DFT results

According to r2SCAN, averaged at 300 K, defect chalcopyrite ZnGa₂S₄ has an average effective mass of holes of 1.03 m0.

At the r2SCAN, averaged at 300 K level, double perovskite Ba₂ScNbO₆ shows an average effective mass of holes of 2.08 m0.

According to r2SCAN, averaged at 300 K, Gd₂OsO₇ [Cmcm, orthorhombic] has an average effective mass of holes of 1.60 m0.

At the r2SCAN+rVV10, averaged at 300 K level, Ti₂TaO₆Br [Cmcm, orthorhombic] shows an average effective mass of holes of 2.70 m0.